Simulation summary

r2SCAN+D3(BJ)+SOC predicts that a neutral Al vacancy (V_{Al}) (next to 8 Ag and 4 Al) in Ag₄CuAl₃ in P2/m (32-atom cell, from the pure elements) (remark: doubtful: it includes the strain energy of another functional's geometry) has a formation energy of 0.61 eV.
optB88-vdW predicts that a neutral Sb interstitial in Ca3Bi2Sb in P-31m (36-atom cell, from the pure elements) (remark: doubtful: it includes the strain energy of another functional's geometry) has a formation energy of 0.80 eV.
AM05 predicts that a neutral Ca vacancy (V_{Ca}) in CaMg₂Rh in Pnma (32-atom cell, from the pure elements) (remark: doubtful: it includes the strain energy of another functional's geometry) has a formation energy of 2.30 eV.
r2SCAN meta-GGA gives a neutral Zn vacancy (V_{Zn}) (site 1 of 5) in Cd₂Zn₅S₇ in R3m (42-atom cell, from the pure elements) a formation energy of 4.51 eV.
mBEEF gives neutral H in an interstitial position (Hᵢ) in NaSrTa₂O₆ in Cmmm (30-atom cell, from the pure elements) (remark: doubtful: it includes the strain energy of another functional's geometry) a formation energy of 2.55 eV.
DFT (PBEsol) gives a neutral Zr vacancy (V_{Zr}) in HfZr₂Zn₃ in P4/mmm (24-atom cell, from the pure elements) a formation energy of 2.35 eV.
r2SCAN meta-GGA predicts that a neutral Sn-on-Fe antisite in MnFe2Sn in R-3m (32-atom cell, from the pure elements) (remark: doubtful: it includes the strain energy of another functional's geometry) has a formation energy of 3.04 eV.
r2SCAN meta-GGA predicts that a neutral Ge vacancy (V_{Ge}) (site 5 of 5) in SnGe₁₁ in C222 (24-atom cell, Sn-rich) has a formation energy of 2.67 eV.
PET-OMat-S (machine-learned potential) gives a neutral Cr vacancy (V_{Cr}) in Y₂CrAgC in P4/mmm (30-atom cell, from the pure elements) a formation energy of 1.87 eV.
PET-MAD-S 1.6 (machine-learned potential) predicts that the neutral Y self-interstitial (Yᵢ) in rocksalt YP (32-atom cell, Y-rich) has a formation energy of 4.11 eV.
PET-OMat-S (machine-learned potential) gives a neutral Rh vacancy (V_{Rh}) in Ti₄RhCo in P4/mmm (24-atom cell, from the pure elements) a formation energy of 2.56 eV.
DFT-LDA gives a neutral Pt vacancy (V_{Pt}) in CoPtNiSi₆ in P3m1 (36-atom cell, from the pure elements) (remark: doubtful: it includes the strain energy of another functional's geometry) a formation energy of 3.35 eV.
r2SCAN+D3(BJ) predicts that a neutral Ti vacancy (V_{Ti}) (site 3 of 3) in TiCu₂Al in P4mm (48-atom cell, from the pure elements) has a formation energy of 3.37 eV.
SG4 predicts that a neutral Nb vacancy (V_{Nb}) (site 1 of 2) in ordered Ta₀.₂₅Nb₀.₇₅Mo in Pmmm (32-atom cell, from the pure elements) (remark: doubtful: it includes the strain energy of another functional's geometry) has a formation energy of 5.06 eV.
rMS-RPBEl predicts that a neutral Bi vacancy in BiP in P2/m (32-atom cell, Bi-rich) (remark: doubtful: it includes the strain energy of another functional's geometry) has a formation energy of 1.34 eV.
DFT (PBEsol) predicts that a neutral Ir vacancy (V_{Ir}) (next to 12 Ir) in Ir₇Pt in Fm-3m (32-atom cell, Ir-rich) has a formation energy of 2.13 eV.
DFT-LDA predicts that the neutral Y self-interstitial (Yᵢ) in Y₃AlO₆ in R-3 (40-atom cell, from the pure elements) (remark: doubtful: it includes the strain energy of another functional's geometry) has a formation energy of 4.36 eV.
r2SCAN meta-GGA gives a neutral Re vacancy (V_{Re}) in Sr₂CoReO₆ in P2₁/c (40-atom cell, from the pure elements) (remark: not the ground state) a formation energy of 4.86 eV.
PBEsol+D3 gives a neutral S-on-Se antisite (S_{Se}) in Cu₂CdSnS₃Se in Cm (32-atom cell, from the pure elements) (remark: doubtful: it includes the strain energy of another functional's geometry) a formation energy of -0.31 eV.
HSE06+D3(BJ) predicts that a neutral Pb vacancy (V_{Pb}) (3-fold site) in PbZnS₂ in P3m1 (32-atom cell, from the pure elements) (remark: doubtful: it includes the strain energy of another functional's geometry) has a formation energy of 3.87 eV.
DFT (PBEsol) gives a neutral Ca vacancy (V_{Ca}) in Ca₂LaAl₉ in C2/m (36-atom cell, from the pure elements) a formation energy of 2.27 eV.
r2SCAN meta-GGA gives a neutral Ga vacancy (V_{Ga}) (next to 3 As and 1 Te) in Ga₅As₃Te₃ in Pmm2 (66-atom cell, from the pure elements) a formation energy of 2.24 eV.
HSE06 hybrid DFT gives a neutral Rh interstitial in Rh2Al3 in P-3m1 (30-atom cell, Al-rich) (remark: doubtful: it includes the strain energy of another functional's geometry) a formation energy of -1.28 eV.
r2SCAN meta-GGA predicts that a neutral Cu-on-Al antisite (Cu_{Al}) in Mo₅CuAl₂ in P-4m2 (32-atom cell, from the pure elements) has a formation energy of 1.28 eV.